Simulation summary

tetragonal BaMg2P2 (space group No. 139) / r²SCAN / theoretical smallest direct gap 1.638 eV
cubic Ba2O6RuZn (space group No. 225), +2% uniaxial strain along [111], other dimensions held / r²SCAN (remark: not the ground state) / electronic DOS in a window of about ±0.2 eV centered on the Fermi energy 0.507 states/eV per atom / spin polarisation of the electronic states near the Fermi level 100 % / largest local spin magnetic moment μ_spin 1.199 Bohr magnetons / energy relative to the unstrained structure 3.959 meV per atom / uniaxial stress (tension positive) 4.715 GPa
cubic AuNi (space group No. 221) / EAM (force field) (remark: without LO-TO splitting) / highest phonon wavenumber at q = 0 (without LO–TO splitting) 188 1/cm
MgCd3Se4 (space group P-43m), on the lattice of MgCd3S4 / DD-r²SCANH / theoretical energy band gap 3.0 eV
tetragonal BrCaCl2SbSr2 (space group No. 123) / PBEsol+D3 / m_h* (harmonic average over directions) 0.283 m₀ / polycrystalline shear modulus in the Voigt-Reuss-Hill approximation 19.52 GPa / modulus of elasticity (Hill average) 48.82 GPa / elastic modulus C11 78.39 GPa / elastic modulus C12 5.37 GPa / elastic modulus C13 7.59 GPa
monoclinic As2BaMg2Sb2Sr3 (space group No. 8) / r²SCAN / Sb–neighbour distance averaged over the 2 closest atoms 3.019 Å / As–neighbour distance averaged over the 2 closest atoms 2.694 Å
CoO2Pd delafossite, at 2.5 GPa / DFT-LDA / electronic DOS in a window of about ±0.2 eV centered on the Fermi energy 0.149 states/eV per atom
Sc3Sb2Se (space group Immm), -3.6% uniaxial strain along [100] / vdW-DF-cx / electronic DOS in a window of about ±0.2 eV centered on the Fermi energy 0.387 states/eV per atom